| formula | space group | system | method | result |
|---|---|---|---|---|
| Cu1 O1 | P4₂/mmc | - | HSEsol | calculated bandgap 0.00 eV |
| P1 Sn1 | P-6m2 | - | PBE+D3(BJ) | electronic DOS in a window of about ±0.2 eV centered on the Fermi energy 0.386 states/eV per atom; average vF 10.61 10⁵ m/s; E − E(I4mm) 181.8 meV per atom |
| Al2 N4 Zn1 Zr1 | Pm | P = 3 GPa | HSE06@PBE | calculated bandgap 3.81 eV |
| Al12 Mo1 Ta1 Ti2 | P4/mmm | - | PBEsol | atomic volume 15.3 Å³ per atom |